DFT (LDA) gives ordered Cd0.5Mg0.125Zn0.375O (space group No. 1) (remark: doubtful: it includes the strain energy of another functional's geometry) an energy of mixing from CdZnO2 and CdMgO2 in the Cm structure of -0.071 meV/atom.
DFT (LDA) gives ordered Cd0.5Mg0.375Zn0.125O (space group No. 1) (remark: doubtful: it includes the strain energy of another functional's geometry) an energy of mixing from CdZnO2 and CdMgO2 in the Cm structure of 0.045 meV/atom.